formula  symmetry  case  method  remark  ideally brittle (Griffith) mode I toughness, minimised over crack front orientation [MPa m^0.5]  Griffith K_Ic for the toughest crack-front direction [MPa m^0.5]
SiO2  P41212  cleavage on the (101) plane, α-cristobalite structure  DFT-r2SCAN  this method missed its lab check; may depend on the slab's thickness; the slab may have begun to change phase, so it may depend on the thickness; the clean faces are a reconstruction, which may need heat to form; leaves out plastic flow and lattice trapping  0.337  0.387
Sc  P63/mmc, hexagonal  cleavage along the (11-20) plane  DFT-r2SCAN  this method missed its lab check; a lower, probably false magnetic state was set aside; leaves out plastic flow and lattice trapping  0.458  0.463
Mg  P63/mmc  cleavage on the (10-10) plane  DFT-r2SCAN  this method missed its lab check; leaves out plastic flow and lattice trapping  0.291  0.298
SiC  P63mc, hexagonal  cleavage along the (11-20) plane, 4H-type stacking  DFT-r2SCAN  this method missed its lab check; leaves out plastic flow and lattice trapping  1.71  1.75